surface reaction HBr* + O* → OH* + Br* on the Si-terminated Mo₅Si₃(110) surface by rev-vdW-DF2 => Br-H distance in the transition state (breaking bond) 1.61 Å, H-O distance in the transition state (forming bond) 1.34 Å, magnitude of the transition state's imaginary frequency (rigid slab) 344 cm-1, net Bader charge on the adsorbate in the transition state -1.36 e, zero-point correction to the forward barrier 0.00 eV
Br–H bond cleavage in adsorbed HBr, leaving Br* and H*, on Al₃Sc(111) with mixed Al/Sc termination by rev-vdW-DF2 (remark: the saddle is mainly another motion than the bond's breaking) => Br-H distance in the transition state (breaking bond) 1.45 Å, magnitude of the transition state's imaginary frequency (rigid slab) 278 cm-1, net Bader charge on the adsorbate in the transition state -0.04 e
Br–H bond cleavage in adsorbed HBr on Mo(321), leaving Br* and H* by rev-vdW-DF2 (remark: the saddle is mainly another motion than the bond's breaking) => Br-H distance in the transition state (breaking bond) 1.46 Å, magnitude of the transition state's imaginary frequency (rigid slab) 309 cm-1, net Bader charge on the adsorbate in the transition state 0.00 e, zero-point correction to the forward barrier -0.02 eV
HBr(a) → Br(a) + H(a) dissociation step on the Al-terminated Al₃Ti(110) facet by rev-vdW-DF2 => Br-H distance in the transition state (breaking bond) 1.62 Å, magnitude of the transition state's imaginary frequency (rigid slab) 129 cm-1, net Bader charge on the adsorbate in the transition state -0.36 e, zero-point correction to the forward barrier -0.07 eV